DFT results

Formula; System; Functional; Remark; Result
low-density non-crystalline InGaZnO4 (mass density 4.75 g/cm³); "O atom (bonded to 1 In, 1 Ga and 2 Zn; 2.70 Å from the defect) at an O vacancy (charge 0; the missing O was bonded to 1 In, 1 Ga and 2 Zn; nearest metals Zn at 2.1 Å, Ga at 2.2 Å, In at 2.3 Å, Zn at 2.4 Å and Zn at 3.0 Å)"; r²SCAN; "such values missed their lab check; a learned potential made the glass"; "quadrupole coupling C_Q of ¹⁷O 2.15 MHz; field-gradient asymmetry η 0.44"
amorphous phase of In-Ga-Zn-O with 1:1:4 cation stoichiometry; "O atom (bonded to 2 In and 2 Zn; 3.51 Å from the defect) at an O vacancy (charge +2; the missing O was bonded to 2 In and 2 Zn; nearest metals Zn at 2.4 Å, In at 2.4 Å, In at 2.4 Å, Zn at 2.9 Å and Zn at 3.4 Å)"; HSE06 on r²SCAN geometries; "such values missed their lab check; a learned potential made the glass"; quadrupole coupling C_Q of ¹⁷O 2.35 MHz
amorphous In-Ga-Zn oxide (In:Ga:Zn = 2:1:2); "O atom (bonded to 4 In; 2.47 Å from the defect) at an O vacancy (charge +2; the missing O was bonded to 3 In; nearest metals In at 2.5 Å, In at 2.5 Å, In at 2.5 Å, In at 3.3 Å and Zn at 3.4 Å)"; HSE06 on r²SCAN geometries; "such values missed their lab check; a learned potential made the glass; includes a lasting rearrangement of the glass"; quadrupole coupling C_Q of ¹⁷O 2.94 MHz
amorphous phase of In-Ga-Zn-O with 3:1:1 cation stoichiometry; "O atom (bonded to 3 In and 1 Zn; 3.06 Å from the defect) at an O vacancy holding one H (charge -1; as H on metal; the missing O was bonded to 3 In and 1 Ga; nearest metals Ga at 1.7 Å, In at 2.4 Å, In at 2.6 Å, In at 2.9 Å and In at 3.4 Å)"; r²SCAN; "such values missed their lab check; a learned potential made the glass; it may ionize in a larger cell; metals trap two of the electrons, and in HSE06 such forms are almost never as stable as charge +1; includes a lasting rearrangement of the glass"; "quadrupole coupling C_Q of ¹⁷O -2.37 MHz; field-gradient asymmetry η 0.61"
amorphous In-Ga-Zn oxide (In:Ga:Zn = 3:1:2); O atom (bonded to 2 In and 1 Zn at 1.93 to 2.13 Å), defect-free, quenched sample 3; HSE06 on r²SCAN geometries; "such values missed their lab check; a learned potential made the glass"; quadrupole coupling C_Q of ¹⁷O 5.82 MHz
amorphous InGaO_x (In/Ga = 1/1); O atom (bonded to 4 In at 2.16 to 2.32 Å), defect-free, quenched sample 4; r²SCAN with semicore states; "such values missed their lab check; a learned potential made the glass"; quadrupole coupling C_Q of ¹⁷O -1.96 MHz
amorphous In-Ga-Zn oxide (In:Ga:Zn = 2:1:1); "O atom (bonded to 3 In and 1 Zn; to 2 In and 1 Zn without the defect; 2.61 Å from the defect) at interstitial H (charge -1; as H on metal; nearest metals In at 1.8 Å, Zn at 1.9 Å, Zn at 1.9 Å, Zn at 2.3 Å and Ga at 3.2 Å)"; r²SCAN; "such values missed their lab check; a learned potential made the glass; usually not the lowest form at this charge"; "quadrupole coupling C_Q of ¹⁷O -1.43 MHz; field-gradient asymmetry η 0.56"
amorphous In-Ga-Zn oxide (In:Ga:Zn = 4:1:1); "O atom (bonded to 3 In; 3.89 Å from the defect) at interstitial H (charge -1; as a hydroxyl; nearest metals Zn at 2.3 Å, In at 2.5 Å, In at 2.6 Å, In at 2.6 Å and In at 2.8 Å)"; r²SCAN; "such values missed their lab check; a learned potential made the glass; it may ionize in a larger cell; metals trap two of the electrons, and in HSE06 such forms are almost never as stable as charge +1"; "quadrupole coupling C_Q of ¹⁷O -1.54 MHz; field-gradient asymmetry η 0.52"
amorphous phase of In-Ga-Zn-O with 5:1:3 cation stoichiometry; "O atom (bonded to 2 In and 2 Zn; 2.47 Å from the defect) at interstitial H (charge +1; as a hydroxyl; nearest metals Zn at 2.3 Å, In at 2.6 Å, In at 2.7 Å, In at 2.7 Å and Zn at 3.0 Å)"; LAK on r²SCAN geometries; "such values missed their lab check; a learned potential made the glass"; quadrupole coupling C_Q of ¹⁷O 1.26 MHz
amorphous In-Ga oxide (In:Ga = 1:2); O atom (bonded to 3 Ga at 1.83 to 2.06 Å), defect-free, quenched sample 2; HSE06 on r²SCAN geometries; "such values missed their lab check; a learned potential made the glass"; quadrupole coupling C_Q of ¹⁷O 5.26 MHz
amorphous InGaO_x (In/Ga = 3/1); "O atom (bonded to 2 In and 1 Ga; 2.41 Å from the defect) at interstitial H (charge -1; as a hydroxyl; nearest metals In at 2.6 Å, In at 2.7 Å, In at 2.8 Å, In at 2.9 Å and In at 3.1 Å)"; HSE06 on r²SCAN geometries; "such values missed their lab check; a learned potential made the glass; it may ionize in a larger cell; metals trap two of the electrons, and in HSE06 such forms are almost never as stable as charge +1"; quadrupole coupling C_Q of ¹⁷O 5.40 MHz
amorphous phase of In-Ga-Zn-O with 2:2:1 cation stoichiometry; "O atom (bonded to 2 Ga and 1 Zn; 2.65 Å from the defect) at interstitial H (charge -1; as H on metal; nearest metals Zn at 1.7 Å, Ga at 1.7 Å, Ga at 3.1 Å, Ga at 3.4 Å and Zn at 3.5 Å)"; LAK on r²SCAN geometries; "such values missed their lab check; a learned potential made the glass; usually not the lowest form at this charge"; quadrupole coupling C_Q of ¹⁷O 4.81 MHz